Simulation summary

- OH- and H-passivated Si(100)-2×1 (one of each per dimer, OH lining one side of the row and H the other), surface Si atom (bonded to 3 Si, and to F of the adsorbate; 1.5 Å below the adsorbate-free surface's top heavy atom) beside reacted XeF2 (split into Xe (with no bond to the surface) and 2 × F (on Si)), areal coverage of 0.85 per square nanometer: r2SCAN ΔSCF on r2SCAN+rVV10 geometries (remark: its lab check passed, but had no case like this; other products may be lower) core-level Si 2p3/2 binding energy (from the vacuum level of the adsorbate-free surface, calibrated to one measured line) 104.85 eV, core-level Si 2p3/2 binding-energy shift (relative to the substrate's own line) 1.28 eV, initial-state part of the Si 2p3/2 shift (relative to the substrate's own line) 0.87 eV, final-state (screening) part of the Si 2p3/2 shift (relative to the substrate's own line) 0.41 eV